{"compound": "tetragonal Cs₂ZnSnSe₄", "space_group": "I4̄2m", "method": "r²SCAN", "cell volume per atom [Å3/atom]": 33}
{"compound": "tetragonal SrPbBaBN₃", "space_group": "I4/mmm", "method": "vdW-DF3-opt1", "cell volume per atom [Å3/atom]": 19}
{"compound": "cubic NbCo₄Ag", "space_group": "F4̄3m", "method": "LDA", "cell volume per atom [Å3/atom]": 12}
{"compound": "orthorhombic Cu₃In", "space_group": "Immm", "method": "PET-OMat-S (machine-learned potential)", "cell volume per atom [Å3/atom]": 14}
{"compound": "Pb2MgF6", "space_group": "Fmmm", "method": "SevenNet-0 (machine-learned potential)", "cell volume per atom [Å3/atom]": 14}
{"compound": "tetragonal Hf₂Sn", "space_group": "I4/mmm", "method": "mBEEF", "cell volume per atom [Å3/atom]": 21}
{"compound": "monoclinic BaSrMg₄Ti₄O₁₄", "space_group": "Cm", "method": "HSE06", "cell volume per atom [Å3/atom]": 11}
{"compound": "cubic Zr₆AgZn", "space_group": "Pm3̄", "method": "r²SCAN", "cell volume per atom [Å3/atom]": 21}
{"compound": "monoclinic NbVB₂", "space_group": "Pm", "method": "r²SCAN", "cell volume per atom [Å3/atom]": 10}
{"compound": "tetragonal Cu₅Zn₂Al", "space_group": "I4/mmm", "method": "r²SCAN", "cell volume per atom [Å3/atom]": 12}
{"compound": "orthorhombic Ta₂TiCr₃P₃", "space_group": "Amm2", "method": "optB88-vdW", "cell volume per atom [Å3/atom]": 13}
{"compound": "tetragonal Sn₃Pb₅S₂Se₄Te₂", "space_group": "I4/mmm", "method": "PBEsol", "cell volume per atom [Å3/atom]": 28}